First-principles data

[r²SCAN+rVV10] Si30B8O72 model of borosilicate glass with four B for every 15 Si, reaction Si-O + HCl → Si-Cl + H-O of one molecule with one Si-O bond, lowest identified by screening such bonds (remark: barely checked against measurements; the glass is a bond-switching model; probably about 0.2 eV too low, to judge by coupled cluster on molecules): ETS (vs. free gas + empty glass) = 0.75 eV
[RPBE//r²SCAN+rVV10] SiO2(101) surface (α-cristobalite) bearing 4.9 OH/nm² as single silanols, reaction O-Ni(iPr-amd)* + H2 → O-NiH* + HiPr-amd (co-reactant's ligand exchange; following O-H* + Ni(iPr-amd)2 → O-Ni(iPr-amd)* + HiPr-amd; the grafted Ni is bonded to one O and one OH of the surface; iPr-amd = N,N'-diisopropylacetamidinato), 1.63 nm² supercell (remark: r2SCAN+rVV10 missed its lab check on barriers; a spin crossing wasn't calculated; the reference surface isn't in its lowest form; the reference surface relaxed to a lower form; the saddle may be that of another motion): transition-state energy relative to the separated reactants = 0.82 eV, backward barrier from the adsorbed products = 1.36 eV, ΔE‡_overall, largest rise from any state to a subsequent one, desorption step included = 1.02 eV
[rev-vdW-DF2 on r²SCAN+rVV10 geometries] amorphous SiOCN with 11% H (modelled as Si40O40N18C10H14), reaction Si-O + HBr → Si-Br + H-O of one molecule with one Si-O bond, at one 1.63 Å bond picked for a low transition state, with the attacked Si bonded to 4 O, and the leaving O to 2 Si at an angle of 144° to the bond (remark: barely checked against measurements; the glass is a bond-switching model; probably about 0.2 eV too low, to judge by coupled cluster on molecules): ETS (vs. free gas + empty glass) = 0.33 eV, energy barrier relative to the most stable pre-reaction complex at the bond = 0.93 eV
[PBE0-D3(BJ) on r²SCAN+rVV10 geometries] amorphous-phase GeSe2, reaction Ge-Se + HCl → Ge-Cl + H-Se of one molecule with one Ge-Se bond, scission of a representative 2.38 Å bond, with 4 Se around the attacked germanium and 2 Ge subtending 80° at the leaving selenium (remark: barely checked against measurements; a learned potential made the glass; probably about 0.2 eV too low, to judge by coupled cluster on molecules; the highest of 2 saddles): ETS (vs. free gas + empty glass) = 0.86 eV, energy barrier relative to the most stable pre-reaction complex at the bond = 1.32 eV
[r²SCAN+rVV10] clean silicon (111) surface with a 2×2 array of adatoms, reaction P(SiH3)3(g) → P(SiH3)2* + SiH3* (dissociative adsorption; P(SiH3)2 goes to the Si adatom and SiH3 to the Si rest atom) at an adatom and the nearest rest atom (bare Si and bare Si), 1.54 nm² supercell (remark: this method missed its lab check on barriers; a spin crossing wasn't calculated): transition-state energy relative to the separated reactants = -0.89 eV, reverse activation energy = 1.54 eV
[r²SCAN on r²SCAN+rVV10 geometries] borophosphosilicate glass (BPSG) with 3 B and 2 P atoms per 14 Si atoms (Si28B6P4O75 cell), reaction Si-O + HBr → Si-Br + H-O of one molecule with one Si-O bond, scission of a representative 1.63 Å bond, with 4 O around the attacked silicon and 2 Si subtending 141° at the leaving oxygen (remark: barely checked against measurements; the glass is a bond-switching model; probably about 0.2 eV too low, to judge by coupled cluster on molecules): ETS (vs. free gas + empty glass) = 2.09 eV, energy barrier relative to the most stable pre-reaction complex at the bond = 1.84 eV
[r²SCAN+rVV10] amorphous ZnSnO3, reaction Sn-O + NH3 → Sn-NH2 + H-O of one molecule with one Sn-O bond, lowest found in a search over such bonds (remark: barely checked against measurements; a learned potential made the glass; probably about 0.2 eV too low, to judge by coupled cluster on molecules; the search is unsure in glasses with a metal; the attacked bond doesn't fully break; includes a lasting rearrangement of the glass; a higher saddle may lie on the way): ETS (vs. free gas + empty glass) = 1.01 eV
[r²SCAN+rVV10] amorphous-phase GeSe, reaction Ge-Ge + NH3 → Ge-NH2 + H-Ge of one molecule with one Ge-Ge bond, on average for 3 bonds taken as representative (remark: barely checked against measurements; a learned potential made the glass; probably about 0.2 eV too low, to judge by coupled cluster on molecules; many such bonds gave no path; at some sites the attacked bond doesn't fully break; at some sites it includes a lasting rearrangement of the glass): ETS (vs. free gas + empty glass) = 2.23 eV
[r²SCAN+rVV10] amorphous SiOₓ with x = 1.75 (modelled as Si40O70), reaction Si-Si + HCl → Si-Cl + H-Si of one molecule with one Si-Si bond, at one 2.34 Å bond picked as typical, with the attacked Si bonded to 3 O and 1 Si, and the leaving Si to 3 O and 1 Si at angles of 102°, 115° and 120° to the bond (remark: barely checked against measurements; the glass is a bond-switching model; other bonds change too; probably about 0.2 eV too low, to judge by coupled cluster on molecules; the highest of 2 saddles): ETS (vs. free gas + empty glass) = 1.31 eV, energy barrier relative to the most stable pre-reaction complex at the bond = 1.55 eV
[rev-vdW-DF2 on r²SCAN+rVV10 geometries] amorphous silicon oxycarbide with 9% C and no H (modelled as Si42C10O64), reaction Si-C + CH3OH → Si-OCH3 + H-C of one molecule with one Si-C bond, at one 1.95 Å bond picked as typical, with the attacked Si bonded to 2 O and 2 C, and the leaving C to 4 Si at angles of 96°, 103° and 127° to the bond (remark: barely checked against measurements; the glass is a bond-switching model; probably about 0.2 eV too low, to judge by coupled cluster on molecules): ETS (vs. free gas + empty glass) = 1.98 eV, energy barrier relative to the most stable pre-reaction complex at the bond = 2.57 eV